First-principles data

| Compound | Space group | System | Method | Remark | Isotropic HFCC for ¹³C [MHz] | Axial component b of the carbon-13 hyperfine tensor (A∥ = a + 2b) [MHz] | Atomic spin population (Voronoi partitioning) [electrons] |
|---|---|---|---|---|---|---|---|
| 4H-silicon carbide | P6₃mc | substitutional Mg impurity at the Si site paired with a vacant Si site (MgSi–VSi), 4H polytype, charge +1, spin 3/2, on the quasi-cubic site of Si and the quasi-cubic site of Si, about C1 symmetry, nucleus: C with 4 Si at 1.88 to 1.90 Å, 2.94 Å from the atom with the most spin | DD-PBE0 on HSE06 geometries | a state with opposed spins is lower; the ground state is unsure | 8.71 | 2.94 | 0.094 |